DFT results

We ran LAK with a full core hole on r2SCAN geometries on an O atom (neighbours Ga at 1.81 Å (which has 4 O), Zn at 1.93 Å (4 O), Ga at 1.93 Å (5 O); 3.43 Å from the defect) at an O vacancy (charge +2; the missing O was bonded to 2 Ga and 1 Zn; nearest metals Ga at 1.9 Å, Ga at 2.0 Å, Zn at 2.0 Å, Zn at 3.2 Å and Ga at 3.3 Å) in a-Ga-Zn-O (cation ratio Ga:Zn = 2:1) (1 eV line broadening, absolute energy scale set by the measured peak of ZnO) (remark: not checked against measurements; a learned potential made the glass; includes a lasting rearrangement of the glass) and found that its absolute height of the 1st of 3 peaks in the oxygen K-edge absorption spectrum is 1.06 Mb, its σ_peak (O K-edge, 2nd of 3 peaks) is 0.86 Mb and its photoabsorption cross-section σ at the 3rd of 3 O K-edge peaks is 0.59 Mb.
We ran r2SCAN with a full core hole on an O atom (neighbours In at 2.15 Å (which has 5 O), In at 2.19 Å (5 O), In at 2.23 Å (5 O), In at 2.62 Å (5 O); 1.94 Å from the defect) at an O vacancy (charge 0; the missing O was bonded to 4 In; nearest metals In at 2.0 Å, In at 2.1 Å, In at 2.3 Å, In at 2.4 Å and In at 3.5 Å) in a-In-Zn-O (cation ratio In:Zn = 5:1) (1 eV line broadening, absolute energy scale set by the measured peak of ZnO) (remark: not checked against measurements; a learned potential made the glass; it may ionize in a larger cell) and found that its absolute height of the 1st of 2 peaks in the oxygen K-edge absorption spectrum is 1.18 Mb and its σ_peak (O K-edge, 2nd of 2 peaks) is 0.57 Mb.
We ran r2SCAN with half a core hole on an O atom (neighbours Ga at 1.89 Å (which has 5 O), In at 2.06 Å (6 O), In at 2.25 Å (5 O)) in a-In–Ga–Zn–O with cation ratio In:Ga:Zn = 2:2:1 (defect-free quenched configuration #6, spectral broadening 1 eV, measured ZnO peak used as the energy calibration standard) (remark: not checked against measurements; a learned potential made the glass) and found that its absolute height of the 1st of 3 peaks in the oxygen K-edge absorption spectrum is 1.07 Mb, its σ_peak (O K-edge, 2nd of 3 peaks) is 0.70 Mb and its photoabsorption cross-section σ at the 3rd of 3 O K-edge peaks is 0.94 Mb.
We ran r2SCAN with half a core hole on an O atom (neighbours Ga at 1.87 Å (which has 4 O), Zn at 2.19 Å (4 O), In at 2.31 Å (5 O), In at 2.35 Å (5 O); 2.79 Å from the defect) at an O vacancy (charge +2; the missing O was bonded to 3 In and 1 Zn; nearest metals In at 2.4 Å, In at 2.4 Å, In at 2.4 Å, Zn at 2.9 Å and In at 3.2 Å) in amorphous In-Ga-Zn oxide (In:Ga:Zn = 3:1:2) (1 eV broadening, energy scale calibrated to ZnO's measured peak) (remark: not checked against measurements; a learned potential made the glass) and found that its absolute height of the 1st of 3 peaks in the oxygen K-edge absorption spectrum is 1.19 Mb, its σ_peak (O K-edge, 2nd of 3 peaks) is 0.59 Mb and its photoabsorption cross-section σ at the 3rd of 3 O K-edge peaks is 0.53 Mb.
When an O atom (neighbours Ga at 1.83 Å (which has 4 O), Ga at 1.89 Å (4 O), In at 2.16 Å (4 O)) in a-In-Ga-O (cation ratio In:Ga = 1:2) (defect-free quenched configuration #4, spectral broadening 1 eV, measured ZnO peak used as the energy calibration standard) is calculated with r2SCAN with half a core hole (remark: not checked against measurements; a learned potential made the glass), the absolute height of the 1st of 3 peaks in the oxygen K-edge absorption spectrum is 1.40 Mb, the σ_peak (O K-edge, 2nd of 3 peaks) is 0.53 Mb and the photoabsorption cross-section σ at the 3rd of 3 O K-edge peaks is 0.39 Mb.